Calculated properties

Within LAK, alpha-quartz SiO2 (P3221) (remark: doubtful: it includes the strain energy of another functional's geometry) is found to have an energy relative to the Cc structure of -12.90 meV/atom.